Computed values

| compound | symmetry | system | functional | remark | result |
|---|---|---|---|---|---|
| silver lanthanum molybdate | I4̄ | - | PET-OMat-S (machine-learned potential) | - | K0 70 GPa |
| BaBi₂Mn₂ | I4/mmm | (101) slab, thickness t = 8.6 Å | HSEsol | not the ground state | average DOS within approximately ±0.2 eV of the Fermi level 0.212 states/eV per atom; spin polarization near EF -16.37 %; maximum local spin moment 4.452 Bohr magnetons |
| CrO₅PZn | P1̄ | - | mBEEF | - | maximum local spin moment 2.848 Bohr magnetons |
| fluorite-type nickel disilicide | - | Na-on-Ni substitution, 1 in every 8 substituted | r2SCAN+rVV10 | - | ΔE_sub 5.11 eV |
| FeNiGe | P63/mmc | (10-10) surface, 10.4 Å film | DFT-PBEsol | not the ground state | calculated bandgap 0.00 eV |
| Rb2MgCl2Br2 | I4/mmm | (001) surface, 8.4 Å film | HSEsol | - | calculated bandgap 5.60 eV |
| In₂Ni₅Sn | Cmmm | - | PET-OMat-S (machine-learned potential) | - | mixing energy relative to Ni₅In₃ and Ni₅Sn₃ in the Cmmm structure -6.616 meV atom⁻¹ |
| Pd₂SnTi₂ | R3̄m | (101̄1) slab, thickness t = 3.7 Å | MS0 | - | work function Φ 3.82 eV |